Simulation summary

amorphous InGaZnO4 (cooled at 270 K/ps), In atom (bonded to 6 O; 3.41 Å from the defect) at an O vacancy (charge 0; the missing O was bonded to 1 In, 1 Ga and 2 Zn; nearest metals Zn at 1.7 Å, Zn at 1.7 Å, Ga at 1.7 Å, In at 2.4 Å and In at 3.4 Å)
functional: r²SCAN
remark: not checked against measurements; a learned potential made the glass; includes a lasting rearrangement of the glass; with the core hole its sign may differ
initial-state In 1s binding-energy shift (relative to its element's mean in the defect-free film): 0.14 eV
initial-state In 1s binding-energy shift (relative to the same atom without the defect): 0.19 eV

trigonal diniobium nitride (Nb2N) (P-31m, No. 162), vacancy-mediated migration of ruthenium, on the Nb sublattice, in a pair with one Nb vacancy
functional: r²SCAN
remark: this method missed its lab check; a structure wasn't relaxed in its final electronic state
activation energy of diffusion at a fixed vacancy concentration: 2.37 eV

m-phase HfO2 (P21/c) containing indium at 3.12% and niobium at 3.12% of all cations, cell and ions relaxed to zero stress, single Hf30InNbO64 SQS cell
functional: r2SCAN+rVV10
remark: not checked against measurements
shortest edge of the pseudocubic cell: 5.088 Å
middle edge of the pseudocubic cell: 5.182 Å
longest edge of the pseudocubic cell: 5.259 Å

amorphous phase of Si2N2O, reaction Si-N + HF → Si-F + H-N of one molecule with one Si-N bond, single site selected for low ETS, d(Si–N) = 1.73 Å, attacked Si bonded to 3 O + 1 N, leaving N to 3 Si, ∠Si–N–Si = 116° and 123° from this bond
functional: r2SCAN on r2SCAN+rVV10 geometries
remark: barely checked against measurements; a learned potential made the glass; other bonds change too; probably about 0.2 eV too low, to judge by coupled cluster on molecules; the highest of 2 saddles; the attacked bond doesn't fully break
transition-state energy (relative to the free gas and the empty glass): 0.19 eV
activation barrier (from the molecule's lowest state beside the bond): 0.33 eV

amorphous phase of In-Ga-Zn-O with 4:1:1 cation stoichiometry, O atom (bonded to 4 In at 2.10 to 2.31 Å), defect-free quenched configuration #1
functional: HSE06 on r2SCAN geometries
remark: such values missed their lab check; a learned potential made the glass
quadrupole coupling C_Q of ¹⁷O: -2.29 MHz

thermal ALD of RhSi on Si-terminated MnP-type RhSi(011) (b < a < c) using RhH(PF3)4 followed by SiH4, doses: 10 Pa for 2 s then 100 Pa for 10 s, with 5 s purges
functional: a mean-field microkinetic model on RPBE//rev-vdW-DF2 (worse than guessing on published processes)
remark: this model missed its lab check; growth from the precursor alone may be false; no growth of RhSi; that may be false, as this functional puts deposition too far uphill
net Rh growth per cycle (100 °C): 0.00 atoms/nm²
net Si growth per cycle (100 °C): 0.00 atoms/nm²
net Rh growth per cycle (200 °C): 0.00 atoms/nm²
net Si growth per cycle (200 °C): 0.00 atoms/nm²
net Rh growth per cycle (300 °C): 0.00 atoms/nm²
net Si growth per cycle (300 °C): 0.00 atoms/nm²

ZrAs (Fm-3m), r2SCAN structure
functional: HSE06 + Boltzmann transport with a constant mean free path
remark: not checked against measurements; the lattice has imaginary phonons at 295 K in one or more functionals
transverse orbital magnetoresistance Δρ/ρ (averaged over three axes, with field times mean free path at 100 T nm): 0.41 %
transverse orbital magnetoresistance Δρ/ρ (averaged over three axes, with field times mean free path at 1000 T nm): 13 %
longitudinal orbital magnetoresistance Δρ/ρ (averaged over three axes, with field times mean free path at 100 T nm): 0.14 %
longitudinal orbital magnetoresistance Δρ/ρ (averaged over three axes, with field times mean free path at 1000 T nm): 3.1 %

amorphous Al2O3 film surface with an areal OH density of 7.2/nm², reaction W(CO)6 → W(CO)5* + CO at a full inhibitor layer of (dimethylamino)trimethylsilane (bound by SiMe3(NMe2) + H* → SiC3H9* + C2H7N; 2.7 per nm²), less one molecule per cell,, 1.11 nm² periodic slab model
functional: optB88-vdW//r2SCAN+rVV10
remark: not checked against measurements; one patch of a glass that a learned potential made; the slab has a lower form
transition-state energy (relative to the separated reactants): 0.54 eV
activation barrier (from the adsorbed state): 1.40 eV
shift of the transition-state energy by the inhibitor (inhibited less uninhibited surface, each at its best site): 0.15 eV
reaction energy (from the separated reactants to the adsorbed products): -0.39 eV
reaction energy (from the separated reactants to the separated products): -0.04 eV